DFT results

crystal	space group	theory	remark	result
TiNbC2	R-3m	DFT-r2SCAN	-	formation energy -0.84 eV per atom
Ta(100)/Bi2Ti4O11(100) Schottky contact	-	r2SCAN+rVV10 with HSE06 band edges	this method failed a lab check: a barrier's change between two metals on one substrate	electron barrier 0.412 eV; hole barrier 3.14 eV
Ca(111) on top of LiF(001) (rock salt type)	-	r2SCAN+rVV10 with HSE06 band edges	-	electron barrier 3.94 eV
CuGaSe2(101) covered by SrZnF4(101)	-	r2SCAN+rVV10	-	work of separation 0.823 J/m²; shortest distance across 1.83 Å; interface dipole 0.190 eV
HfSiS(001)/Cs2TeCl6(100) Schottky contact, coincidence cell 3	-	r2SCAN+rVV10 with HSE06 band edges	this method failed a lab check: a barrier's change between two metals on one substrate	electron barrier 0.862 eV; hole barrier 2.33 eV
Fm-3m NdSb(100) on R-3m CuInO2(01-12)	-	r2SCAN+rVV10 with HSE06 band edges	this method failed a lab check: a barrier's change between two metals on one substrate; 4f levels left out	electron barrier 0.192 eV; hole barrier 1.49 eV
hexagonal GaN(0001)A grown on hexagonal MoTe2(0001), coincidence cell 2	-	r2SCAN+rVV10 with HSE06 band edges	-	valence offset (film less substrate) -2.02 eV; conduction offset (film less substrate) -0.0302 eV
Y3Ge5(010) covered by Pt(100), coincidence cell 3	-	r2SCAN+rVV10	-	work of separation 3.99 J/m²; shortest distance across 2.40 Å; contact potential 1.80 eV
cubic GeTe(100) covered by Ru4Si3(001)	-	r2SCAN+rVV10	-	shortest distance across 2.47 Å; interface dipole 0.187 eV
BaTiF6(11-20) covered by SiC(110) [F-43m]	-	r2SCAN+rVV10	-	work of separation 1.17 J/m²; shortest distance across 1.67 Å; interface dipole 1.40 eV
monoclinic MoO2(010) covered by Al(111), coincidence cell 3	-	r2SCAN+rVV10	-	work of separation 2.83 J/m²; shortest distance across 1.84 Å; contact potential -2.10 eV
monolayer GaS stacked on monolayer arsenene	-	r2SCAN+rVV10 with HSE06 band edges	-	electron barrier from the lower sheet into the upper 0.00797 eV
MgI2 on SiH	-	r2SCAN+rVV10	-	binding energy 7.02 meV/Å²; spacing 2.92 Å; interface dipole -0.0344 eV
Pt2Ge(10-10) covered by Sr3SnO(110)	-	r2SCAN+rVV10	-	work of separation 2.01 J/m²; shortest distance across 2.62 Å; contact potential -3.16 eV
PtSe2(0001)/Ba2ZnO3(001) Schottky contact	-	r2SCAN+rVV10 with HSE06 band edges	this method failed a lab check: a barrier's change between two metals on one substrate	electron barrier 2.87 eV; hole barrier 1.60 eV
P3121 BaZnO2(0001) on R-3 CaPtF6(01-12)	-	r2SCAN+rVV10	-	work of separation 1.03 J/m²; shortest distance across 2.21 Å; interface dipole -2.20 eV